DFT results

| formula | space group | system | method | computed band-gap energy [eV] |
|---|---|---|---|---|
| W2IrRh | P4/mmm | (110) surface, 7.7 Å film | SG4 | 0.00 |